Within r2SCAN meta-GGA, orthorhombic O4RhTa (Cmm2, No. 35) is found to have a B_0 of 251 GPa.
Within r2SCAN meta-GGA, tetragonal Cd2MgSe4Zn (I-4, No. 82) is found to have a cell volume per atom of 27 A^3/atom.
Within r²SCAN+rVV10, triclinic As6Bi16GdScTe18 (P1, No. 1) (remark: the magnetic order is undecided) is found to have a magnetic moment per atom of 0.2 μB per atom.
Within DFT (PBEsol), cubic Pd6SnY(1 1 1) surface (Fm-3m, No. 225) is found to have an E_surf of 1.4 J/m^2.